Computed values

r²SCAN+rVV10//rev-vdW-DF2 predicts that CH3NH2* → CH3NH* + H* on Al/Cu-terminated θ-CuAl2(101) (remark: not checked against measurements) has a reaction energy (each species adsorbed separately) of -0.44 eV. RPBE//rev-vdW-DF2 predicts that the ethylcyclopentadienyl-splitting step Al(N(CH3)2)2(EtCp)* → Al(N(CH3)2)2* + (EtCp)* on the Al-terminated Ni2Al3(10-11) surface (remark: this method puts whole depositions too far uphill; an adsorbate's ring lies on the surface, and has nearly left its metal) has a reaction energy (each species adsorbed separately) of -0.57 eV.